First-principles data

According to r²SCAN+rVV10, C₂₈H₁₄F₁₀N₄ (P1̄, No. 2) has an average partial charge on carbon by Bader partitioning of 0.32 e, an average partial charge on hydrogen by Bader partitioning of 0.08 e, an average partial charge on nitrogen by Bader partitioning of -0.81 e and an average partial charge on fluorine by Bader partitioning of -0.67 e.
At the r2SCAN meta-GGA level, Sc2ZrNbN4 (P2/m) shows an average partial charge on scandium by Bader partitioning of 1.80 e, an average partial charge on zirconium by Bader partitioning of 2.08 e, an average partial charge on niobium by Bader partitioning of 1.88 e and an average partial charge on nitrogen by Bader partitioning of -1.89 e.
At the r2SCAN meta-GGA level, Sr3N2 (R-3) shows an average partial charge on strontium by Bader partitioning of 1.34 e and an average partial charge on nitrogen by Bader partitioning of -2.01 e.
According to r2SCAN meta-GGA, Y₅Ir₂Ga (I4/mcm, No. 140) has an average partial charge on yttrium by Bader partitioning of 1.45 e, an average partial charge on iridium by Bader partitioning of -2.49 e and an average partial charge on gallium by Bader partitioning of -2.23 e.
At the r2SCAN meta-GGA level, zeta′-Ag₂Ga shows an average partial charge on silver by Bader partitioning of -0.10 e and an average partial charge on gallium by Bader partitioning of 0.21 e.
At the r²SCAN+rVV10 level, Ag2Ge3Br8 (C2/m) shows an average partial charge on silver by Bader partitioning of 0.52 e, an average partial charge on germanium by Bader partitioning of 0.99 e and an average partial charge on bromine by Bader partitioning of -0.50 e.
At the r2SCAN meta-GGA level, V₆MoFe (Cmmm, No. 65) shows an average partial charge on vanadium by Bader partitioning of 0.34 e, an average partial charge on molybdenum by Bader partitioning of -0.95 e and an average partial charge on iron by Bader partitioning of -1.09 e.
According to r2SCAN meta-GGA, Nb₄AuSnC₂ (P6̄m2, No. 187) has an average partial charge on niobium by Bader partitioning of 1.38 e, an average partial charge on gold by Bader partitioning of -1.09 e, an average partial charge on tin by Bader partitioning of -0.64 e and an average partial charge on carbon by Bader partitioning of -1.90 e.
According to r²SCAN+rVV10, Cs3Tl3PbBr8 (R-3m) has an average partial charge on cesium by Bader partitioning of 0.84 e, an average partial charge on thallium by Bader partitioning of 0.69 e, an average partial charge on lead by Bader partitioning of 1.20 e and an average partial charge on bromine by Bader partitioning of -0.72 e.
According to r2SCAN meta-GGA, La3MnN5 (I4/mcm) has an average partial charge on lanthanum by Bader partitioning of 1.90 e, an average partial charge on manganese by Bader partitioning of 1.54 e and an average partial charge on nitrogen by Bader partitioning of -1.45 e.
At the r²SCAN+rVV10 level, Pb6Se5S (C2/m) shows an average partial charge on lead by Bader partitioning of 0.96 e, an average partial charge on selenium by Bader partitioning of -0.95 e and an average partial charge on sulfur by Bader partitioning of -1.05 e.
At the r2SCAN meta-GGA level, SrCrO₄ (I4₁/a, No. 88) shows an average partial charge on strontium by Bader partitioning of 1.71 e, an average partial charge on chromium by Bader partitioning of 2.21 e and an average partial charge on oxygen by Bader partitioning of -0.98 e.
At the r2SCAN meta-GGA level, La₃MgSn₁₂ (P4/mmm, No. 123) shows an average partial charge on lanthanum by Bader partitioning of 1.34 e, an average partial charge on magnesium by Bader partitioning of 1.52 e and an average partial charge on tin by Bader partitioning of -0.46 e.
At the r2SCAN meta-GGA level, Sr4HgSn2 (R-3m) shows an average partial charge on strontium by Bader partitioning of 1.32 e, an average partial charge on mercury by Bader partitioning of -0.83 e and an average partial charge on tin by Bader partitioning of -2.23 e.
At the r2SCAN meta-GGA level, Sc₃IrZn₃Ge₂ (P6̄2m, No. 189) shows an average partial charge on scandium by Bader partitioning of 1.57 e, an average partial charge on iridium by Bader partitioning of -1.78 e, an average partial charge on zinc by Bader partitioning of 0.05 e and an average partial charge on germanium by Bader partitioning of -1.54 e.
According to r2SCAN meta-GGA, Ca₄Ga₃ (R3̄m, No. 166) has an average partial charge on calcium by Bader partitioning of 1.28 e and an average partial charge on gallium by Bader partitioning of -1.71 e.
According to r2SCAN meta-GGA, Sr₂Pt₃Ga₄Ge (P4̄m2, No. 115) has an average partial charge on strontium by Bader partitioning of 1.43 e, an average partial charge on platinum by Bader partitioning of -1.35 e, an average partial charge on gallium by Bader partitioning of 0.39 e and an average partial charge on germanium by Bader partitioning of -0.39 e.
At the r2SCAN meta-GGA level, Cr₂IrN (R3m, No. 160) shows an average partial charge on chromium by Bader partitioning of 1.17 e, an average partial charge on iridium by Bader partitioning of -0.81 e and an average partial charge on nitrogen by Bader partitioning of -1.53 e.
At the r2SCAN meta-GGA level, CuNiSbS3 (P212121) shows an average partial charge on copper by Bader partitioning of 0.56 e, an average partial charge on nickel by Bader partitioning of 0.53 e, an average partial charge on antimony by Bader partitioning of 1.15 e and an average partial charge on sulfur by Bader partitioning of -0.75 e.
At the r²SCAN+rVV10 level, CeSe₄Cl₆ (P1̄, No. 2) shows an average partial charge on cerium by Bader partitioning of 2.20 e, an average partial charge on selenium by Bader partitioning of 0.34 e and an average partial charge on chlorine by Bader partitioning of -0.59 e.
At the r2SCAN meta-GGA level, Sc₂CoPtGa₄ (Amm2, No. 38) shows an average partial charge on scandium by Bader partitioning of 1.59 e, an average partial charge on cobalt by Bader partitioning of -0.85 e, an average partial charge on platinum by Bader partitioning of -1.74 e and an average partial charge on gallium by Bader partitioning of -0.15 e.
According to r2SCAN meta-GGA, TiNi₉Sb₂ (P4/mmm, No. 123) has an average partial charge on titanium by Bader partitioning of 1.46 e, an average partial charge on nickel by Bader partitioning of -0.23 e and an average partial charge on antimony by Bader partitioning of 0.30 e.
According to r2SCAN meta-GGA, Sc4ZnS2 (Cmcm) has an average partial charge on scandium by Bader partitioning of 1.38 e, an average partial charge on zinc by Bader partitioning of -2.07 e and an average partial charge on sulfur by Bader partitioning of -1.73 e.
According to r2SCAN meta-GGA, ZnAlF₅·2H₂O (Imma, No. 74) has an average partial charge on zinc by Bader partitioning of 1.53 e, an average partial charge on aluminum by Bader partitioning of 2.65 e, an average partial charge on oxygen by Bader partitioning of -1.24 e, an average partial charge on hydrogen by Bader partitioning of 0.65 e and an average partial charge on fluorine by Bader partitioning of -0.86 e.
According to r²SCAN+rVV10, Ca₂LaZn₂Si₂ (R3̄m, No. 166) has an average partial charge on calcium by Bader partitioning of 0.93 e, an average partial charge on lanthanum by Bader partitioning of 1.45 e, an average partial charge on zinc by Bader partitioning of -0.49 e and an average partial charge on silicon by Bader partitioning of -1.16 e.
At the r2SCAN meta-GGA level, Ir₂VSi (P4/mmm, No. 123) shows an average partial charge on iridium by Bader partitioning of -1.37 e, an average partial charge on vanadium by Bader partitioning of 1.18 e and an average partial charge on silicon by Bader partitioning of 1.56 e.
According to r2SCAN meta-GGA, Fe6CN (R-3) has an average partial charge on iron by Bader partitioning of 0.47 e, an average partial charge on carbon by Bader partitioning of -1.34 e and an average partial charge on nitrogen by Bader partitioning of -1.47 e.
At the r²SCAN+rVV10 level, Rb₂CaPbSb₂ (Ibam, No. 72) shows an average partial charge on rubidium by Bader partitioning of 0.74 e, an average partial charge on calcium by Bader partitioning of 1.36 e, an average partial charge on lead by Bader partitioning of 0.20 e and an average partial charge on antimony by Bader partitioning of -1.51 e.
According to r2SCAN meta-GGA, Ti₂RuPd (P4/mmm, No. 123) has an average partial charge on titanium by Bader partitioning of 1.42 e, an average partial charge on ruthenium by Bader partitioning of -1.52 e and an average partial charge on palladium by Bader partitioning of -1.32 e.
At the r²SCAN+rVV10 level, K₂MnHf₃S₈ (R3m, No. 160) shows an average partial charge on potassium by Bader partitioning of 0.84 e, an average partial charge on manganese by Bader partitioning of 1.29 e, an average partial charge on hafnium by Bader partitioning of 2.27 e and an average partial charge on sulfur by Bader partitioning of -1.22 e.
According to r2SCAN meta-GGA, YAgO₂ (Pnma, No. 62) has an average partial charge on silver by Bader partitioning of 0.47 e, an average partial charge on yttrium by Bader partitioning of 2.22 e and an average partial charge on oxygen by Bader partitioning of -1.34 e.
According to r2SCAN meta-GGA, Y₂Ni₄ZnSn₃ (P4̄m2, No. 115) has an average partial charge on yttrium by Bader partitioning of 1.74 e, an average partial charge on nickel by Bader partitioning of -0.66 e, an average partial charge on zinc by Bader partitioning of -0.07 e and an average partial charge on tin by Bader partitioning of -0.26 e.